Computed values

Task: estimate the PBEsol at r2SCAN's lattice result for an Al substitutional on Zr (Al_{Zr}) in monoclinic ZrO2 (C1 geometry, q = -1).
Answer: mean distance from Al to 2 O neighbours (for the defect's Al) 1.909 Å